Simulation summary

Crystal  Symmetry  Case  Functional  Result
Ti4CoCu3 (1 0 0) surface  I4mm  6.4 Å thick  r²SCAN+rVV10  work function Φ 4.30 eV
ordered In0.25Al0.75As0.75Sb0.25 (11-20) surface  P3m1  8.3 Å thick  HSE06  electron affinity 3.56 eV
Ti5Sn  -  (100) thin film, t ≈ 8 Å, outermost Ti atoms replaced with Zr  HSE06  mean density of states in a window of roughly ±0.2 eV centred on EF 0.702 states/eV per atom
HfZr5P6  C2/m  Ti atom occupying a Zr lattice site (site 3 of 3), 1/15 substitution  AM05  mean density of states in a window of roughly ±0.4 eV centred on EF 0.521 states/eV per atom